Calculated properties

LAK ΔSCF on r2SCAN geometries gives an In atom (with a share of the trapped electrons; neighbours O at 2.16, 2.18, 2.19 and 2.38 Å; nearest metal In at 2.86 Å; 2.07 Å from the defect) at an O vacancy holding one H (charge -1; as H on metal; the missing O was bonded to 1 In, 1 Ga and 2 Zn; nearest metals In at 1.7 Å, In at 2.1 Å, Zn at 2.2 Å, Ga at 2.7 Å and Zn at 3.2 Å) in a-In–Ga–Zn–O with cation ratio In:Ga:Zn = 1:1:2 (remark: not checked against measurements; a learned potential made the glass; metals trap two of the electrons, and in HSE06 such forms are almost never as stable as charge +1; includes a lasting rearrangement of the glass; without the cell's charged background, about 0.2 eV higher per unit of positive charge) an In 3d XPS binding energy shift vs. the mean over In atoms in the defect-free film of -0.36 eV.

HSE06 ΔSCF on r2SCAN geometries predicts that F on O's site next to N on O's site in bixbyite In2O3 (space group Ia-3) (charge 0, atom: In with 4 O at 2.11 to 2.26 Å, 1 N at 2.12 Å and 1 F at 2.53 Å, 2.1 Å from the defect) (remark: such values missed their lab check, which had only other elements) has an In 3d XPS chemical shift vs. the equivalent site in the defect-free crystal of -0.15 eV and an In 3d core-level shift with respect to the site-averaged pristine bulk value of -0.14 eV.

LAK ΔSCF on r2SCAN geometries gives an In atom (neighbours O at 2.05, 2.05, 2.23 and 2.32 Å; H at 1.86 Å; nearest metal In at 3.14 Å; 1.86 Å from the defect) at an O vacancy holding two H (charge +2; as one H on metal and a hydroxyl; the missing O was bonded to 4 In; nearest metals In at 2.1 Å, In at 2.2 Å, In at 2.3 Å, In at 2.7 Å and In at 3.6 Å) in amorphous In-Ga-Zn oxide (In:Ga:Zn = 4:1:1) (remark: not checked against measurements; a learned potential made the glass; includes a lasting rearrangement of the glass; without the cell's charged background, about 0.2 eV higher per unit of positive charge) an In 3d XPS binding energy shift vs. the mean over In atoms in the defect-free film of 0.47 eV.

LAK ΔSCF on r2SCAN geometries predicts that an In atom (with a share of the trapped electrons; neighbours O at 2.16, 2.17 and 2.18 Å; nearest metal Zn at 3.11 Å; 2.23 Å from the defect) at an O vacancy holding one H (charge -1; as H on metal; the missing O was bonded to 2 In and 1 Ga; nearest metals Ga at 1.8 Å, In at 2.2 Å, In at 2.4 Å, Ga at 3.4 Å and Zn at 3.5 Å) in a-In–Ga–Zn–O with cation ratio In:Ga:Zn = 3:1:2 (remark: not checked against measurements; a learned potential made the glass; it may ionize in a larger cell; metals trap two of the electrons, and in HSE06 such forms are almost never as stable as charge +1; without the cell's charged background, about 0.2 eV higher per unit of positive charge) has an In 3d XPS binding energy shift vs. the mean over In atoms in the defect-free film of -1.27 eV.

r2SCAN ΔSCF gives a metal with a share of the trapped electrons at an O vacancy (charge 0) in non-crystalline In-Ga oxide of metal composition In:Ga = 2:1 (remark: not checked against measurements; a learned potential made the glass; some sites may ionize in a larger cell; some sites include a lasting rearrangement of the glass) an In 3d ⟨ΔEb⟩ over 10 In sites (zero at the mean In binding energy of the film without defects) of -0.39 eV, a min. ΔBE(In 3d) (10 In sites, vs. mean In BE of the defect-free film) of -0.75 eV, an In 3d core-level shift (CLS) from the mean In 3d BE of the defect-free film, maximum across the 10 sites that are In of 0.03 eV, an In 3d XPS BE shift variability between sites where the probed atom is In (1 SD, n = 10) of 0.26 eV, a ΔEB(In 3d) relative to the In average in the defect-free film (mean of the 5 sites coordinated to 4 O) of -0.45 eV and a ΔEB(In 3d) relative to the In average in the defect-free film (mean of the 4 sites coordinated to 5 O) of -0.38 eV.

LAK ΔSCF on r2SCAN geometries gives a metal with a share of the trapped electrons at interstitial H (charge -1; with two electrons trapped on metals) in a-In–Ga–Zn–O with cation ratio In:Ga:Zn = 5:1:3 (remark: not checked against measurements; a learned potential made the glass; without the cell's charged background, about 0.2 eV higher per unit of positive charge; most sites may ionize in a larger cell; some sites aren't minima in HSE06; most sites include a lasting rearrangement of the glass; most sites are probably less stable than at charge +1) an In 3d ⟨ΔEb⟩ over 21 In sites (zero at the mean In binding energy of the film without defects) of -0.38 eV, a min. ΔBE(In 3d) (21 In sites, vs. mean In BE of the defect-free film) of -0.90 eV, an In 3d core-level shift (CLS) from the mean In 3d BE of the defect-free film, maximum across the 21 sites that are In of 0.07 eV, a ΔEB(In 3d) relative to the In average in the defect-free film (mean of the 4 sites coordinated to 3 O) of -0.37 eV, a ΔEB(In 3d) relative to the In average in the defect-free film (mean of the 12 sites coordinated to 4 O) of -0.40 eV and a ΔEB(In 3d) relative to the In average in the defect-free film (mean of the 5 sites coordinated to 5 O) of -0.32 eV.

LAK ΔSCF on r2SCAN geometries predicts that an In atom (neighbours O at 2.10, 2.12, 2.14, 2.16, 2.20 and 2.49 Å; nearest metal Ga at 3.34 Å; 2.63 Å from the defect) at interstitial H (charge +1; as a hydroxyl; nearest metals Zn at 2.4 Å, Zn at 2.5 Å, In at 2.6 Å, In at 2.8 Å and Ga at 3.3 Å) in amorphous InGaZnO₄ generated with a cooling rate of 3 K/ps (remark: not checked against measurements; a learned potential made the glass; without the cell's charged background, about 0.2 eV higher per unit of positive charge) has an In 3d XPS binding energy shift vs. the mean over In atoms in the defect-free film of 0.15 eV.

LAK ΔSCF on r2SCAN geometries gives an In atom (with a share of the trapped electrons; neighbours O at 2.20, 2.21, 2.22, 2.30 and 2.45 Å; nearest metal Ga at 2.71 Å; 1.98 Å from the defect) at an O vacancy (charge 0; the missing O was bonded to 1 In, 1 Ga and 2 Zn; nearest metals Ga at 1.5 Å, In at 2.0 Å, Zn at 2.1 Å, Zn at 2.8 Å and Zn at 2.9 Å) in a-In–Ga–Zn–O with cation ratio In:Ga:Zn = 5:1:6 (remark: not checked against measurements; a learned potential made the glass) an In 3d XPS binding energy shift vs. the mean over In atoms in the defect-free film of -0.27 eV.